[DFT (PBEsol)] Ti₂Al₃, (100)-oriented film, ~8 Å thick ({110} of the parent cubic lattice): work function = 3.7 eV
[BLYP] LaNiAs2 (P4/nmm), (100) surface, 5.9 Å film: work function = 3.1 eV
[hybrid DFT (HSE06)] NiCuAl (Cmcm), (001) surface, 9.5 Å film: work function = 4.7 eV
[HISS] HfIn2, (010) film, about 14 Å thick, with Al for the outermost In: work function = 4.0 eV
[r2SCAN+SOC] (110)-oriented Ta₅Pd surface (P4/mmm), t_film = 9.3 Å: work function = 4.6 eV
[HISS] Sc4NiCu3 (P4/mmm), (110) surface, 6.7 Å film: work function = 3.5 eV
[DFT (PBEsol)] PuCl₃, S_{Cl} center (2-fold site) in a sheet, 1 in every 24 substituted (remark: doubtful): work function = 5.6 eV
[DFT (PBEsol)] Ni6Zn2Ge, (10-10) film, about 12 Å thick (on the ordered crystal's own axes), with Pt for the outermost Ni: work function = 5.1 eV